Within rev-vdW-DF2, an ordered monolayer of the phosphonic acid C11H25O3P (R-PO(OH)2 → RPO3H* + ½ H2, R = undecyl) on bare Cu(111) (3.64 molecules per nm², 1 per cell) (remark: this kind of calculation missed its lab check; such changes were mostly too negative) is found to have a ΔWF upon coating of -1.00 eV.
Within rev-vdW-DF2, an ordered monolayer of the phosphonic acid C4H11O3P (R-PO(OH)2 → RPO3* + H2, R = butyl) on (110) face of bare molybdenum (packing density 3.58 molecules/nm², 1 per supercell) (remark: this kind of calculation missed its lab check; such changes were mostly too negative) is found to have a ΔWF upon coating of -1.88 eV.
Within BEEF-vdW on rev-vdW-DF2 geometries, an ordered monolayer of the amine C12H27N (R-NH2 → RNH2*, R = dodecyl) on (110) face of bare tungsten (packing density 4.72 molecules/nm², 1 per supercell) (remark: this kind of calculation missed its lab check; such changes were mostly too negative) is found to have a ΔWF upon coating of -2.94 eV.
Within rev-vdW-DF2, an ordered monolayer of the thiol C11H24S (R-SH → RS* + ½ H2, R = undecyl) on bare (100) surface of TiN (packing density 4.48 molecules/nm², 2 per supercell) (remark: this kind of calculation missed its lab check; such changes were mostly too negative) is found to have a ΔWF upon coating of 0.87 eV.